Ca-substituted polar orthorhombic Hf₀.₅Zr₀.₅O₂ with Ca on 3.12% of cation sites and 1.56% of the O sites vacant to compensate it (single-domain (111) epitaxial film at -1% in-plane biaxial strain, single Zr₁₆Hf₁₅CaO₆₃ SQS, 1 ∥ long axis, 3 ∥ polarization defined relative to the fluorite phase) was studied in PBEsol (remark: not checked against measurements), where its stiffness matrix element C44 equals 83 GPa, its stiffness matrix element C55 equals 83 GPa and its stiffness matrix element C66 equals 118 GPa.
Within r2SCAN, anion-doped polar o-HfO₂ with 3.12% of the anion sites occupied by N and 1.56% of the O sites vacant as charge compensation (epitaxial (111) film, -2% in-plane biaxial strain, Hf₃₂O₆₁N₂ supercell, single domain, 1 = long axis, 3 = direction of P with fluorite as reference) (remark: not checked against measurements) is found to have a stiffness matrix element C44 of 93 GPa, a stiffness matrix element C55 of 96 GPa and a stiffness matrix element C66 of 133 GPa.
Within LDA, Bi-substituted polar orthorhombic Hf₀.₅Zr₀.₅O₂ with Bi on 12.5% of cation sites and 3.12% of the O sites vacant to compensate it (zero external stress, one Hf₁₄Zr₁₄Bi₄O₆₂ SQS supercell, one domain, index 1 for the long axis and 3 for the polar axis, pointing along P relative to fluorite) (remark: not checked against measurements) is found to have a stiffness matrix element C44 of 78 GPa, a stiffness matrix element C55 of 61 GPa and a stiffness matrix element C66 of 103 GPa.
Within r2SCAN+rVV10, HfO₂ (polar orthorhombic, No. 29) doped with Al and V on 3.12% and 3.12% of the cation sites respectively (zero external stress, one Hf₃₀AlVO₆₄ SQS supercell, one domain, index 1 for the long axis and 3 for the polar axis, pointing along P relative to fluorite) (remark: not checked against measurements) is found to have a stiffness matrix element C44 of 86 GPa, a stiffness matrix element C55 of 82 GPa and a stiffness matrix element C66 of 121 GPa.
Within r2SCAN, ZrO₂ (polar orthorhombic, No. 29) doped with Al and Ta on 3.12% and 3.12% of the cation sites respectively (zero external stress, one Zr₃₀AlTaO₆₄ SQS supercell, one domain, index 1 for the long axis and 3 for the polar axis, pointing along P relative to fluorite) (remark: not checked against measurements) is found to have a stiffness matrix element C44 of 82 GPa, a stiffness matrix element C55 of 76 GPa and a stiffness matrix element C66 of 113 GPa.
Pca2₁ ZrO₂ with 6.25% Ce on the cation sites (single-domain (001) epitaxial film at -3% in-plane biaxial strain, single Zr₃₀Ce₂O₆₄ SQS, 1 ∥ long axis, 3 ∥ polarization defined relative to the fluorite phase) was studied in r2SCAN+rVV10 (remark: not checked against measurements), where its stiffness matrix element C44 equals 90 GPa, its stiffness matrix element C55 equals 100 GPa and its stiffness matrix element C66 equals 147 GPa.
Within r2SCAN, polar orthorhombic (Pca21) HfO2 with La on 6.25% of the cation sites and Nb on 6.25% of the cation sites (stress-free, one quasi-random Hf28La2Nb2O64 cell, single domain, axis 1 the long one and 3 along the polarization as counted from fluorite) (remark: not checked against measurements) is found to have a stiffness matrix element C44 of 89 GPa, a stiffness matrix element C55 of 81 GPa and a stiffness matrix element C66 of 121 GPa.
Pca2₁ Hf₀.₅Zr₀.₅O₂ with 12.5% Ce on the cation sites (single-domain (111) epitaxial film at 0% in-plane biaxial strain, single Hf₁₄Zr₁₄Ce₄O₆₄ SQS, 1 ∥ long axis, 3 ∥ polarization defined relative to the fluorite phase) was studied in r2SCAN+rVV10 (remark: not checked against measurements), where its stiffness matrix element C44 equals 85 GPa, its stiffness matrix element C55 equals 82 GPa and its stiffness matrix element C66 equals 117 GPa.
Pca2₁ HfO₂ with 6.25% Ti on the cation sites (single-domain (001) epitaxial film at -1% in-plane biaxial strain, single Hf₃₀Ti₂O₆₄ SQS, 1 ∥ long axis, 3 ∥ polarization defined relative to the fluorite phase) was studied in PBEsol (remark: not checked against measurements), where its stiffness matrix element C44 equals 90 GPa, its stiffness matrix element C55 equals 94 GPa and its stiffness matrix element C66 equals 141 GPa.
ZrO₂ (polar orthorhombic, No. 29) doped with Sr and Ta on 3.12% and 6.25% of the cation sites respectively (zero external stress, one Zr₂₉Ta₂SrO₆₄ SQS supercell, one domain, index 1 for the long axis and 3 for the polar axis, pointing along P relative to fluorite) was studied in r2SCAN (remark: not checked against measurements), where its stiffness matrix element C44 equals 83 GPa, its stiffness matrix element C55 equals 80 GPa and its stiffness matrix element C66 equals 117 GPa.
Be-substituted polar orthorhombic Hf₀.₅Zr₀.₅O₂ with Be on 6.25% of cation sites and 3.12% of the O sites vacant to compensate it (zero external stress, one Hf₁₅Zr₁₅Be₂O₆₂ SQS supercell, one domain, index 1 for the long axis and 3 for the polar axis, pointing along P relative to fluorite) was studied in HSE06 (remark: not checked against measurements), where its stiffness matrix element C44 equals 76 GPa, its stiffness matrix element C55 equals 62 GPa and its stiffness matrix element C66 equals 91 GPa.
polar orthorhombic (Pca21) Hf0.5Zr0.5O2 ((011) film at +1% biaxial strain, one quasi-random Hf16Zr16O64 cell, single domain, axis 1 the long one and 3 along the polarization as counted from fluorite) was studied in LDA (remark: not checked against measurements), where its stiffness matrix element C44 equals 91 GPa, its stiffness matrix element C55 equals 92 GPa and its stiffness matrix element C66 equals 132 GPa.
Mg-substituted polar orthorhombic ZrO₂ with Mg on 6.25% of cation sites and 3.12% of the O sites vacant to compensate it (single-domain (111) epitaxial film at 0% in-plane biaxial strain, single Zr₃₀Mg₂O₆₂ SQS, 1 ∥ long axis, 3 ∥ polarization defined relative to the fluorite phase) was studied in r2SCAN (remark: not checked against measurements), where its stiffness matrix element C44 equals 66 GPa, its stiffness matrix element C55 equals 64 GPa and its stiffness matrix element C66 equals 89 GPa.
Zn-substituted polar orthorhombic Hf₀.₅Zr₀.₅O₂ with Zn on 3.12% of cation sites and 1.56% of the O sites vacant to compensate it (single-domain (001) epitaxial film at 0% in-plane biaxial strain, single Zr₁₆Hf₁₅ZnO₆₃ SQS, 1 ∥ long axis, 3 ∥ polarization defined relative to the fluorite phase) was studied in r2SCAN+rVV10 (remark: not checked against measurements), where its stiffness matrix element C44 equals 85 GPa, its stiffness matrix element C55 equals 84 GPa and its stiffness matrix element C66 equals 121 GPa.
Pca2₁ HfO₂ with 12.5% Te on the cation sites (zero external stress, one Hf₂₈Te₄O₆₄ SQS supercell, one domain, index 1 for the long axis and 3 for the polar axis, pointing along P relative to fluorite) was studied in r2SCAN (remark: not checked against measurements), where its stiffness matrix element C44 equals 95 GPa, its stiffness matrix element C55 equals 91 GPa and its stiffness matrix element C66 equals 114 GPa.
Within LDA, polar orthorhombic (Pca21) HfO2 with Gd on 3.12% of the cation sites and Ta on 3.12% of the cation sites (stress-free, one quasi-random Hf30GdTaO64 cell, single domain, axis 1 the long one and 3 along the polarization as counted from fluorite) (remark: not checked against measurements) is found to have a stiffness matrix element C44 of 95 GPa, a stiffness matrix element C55 of 100 GPa and a stiffness matrix element C66 of 142 GPa.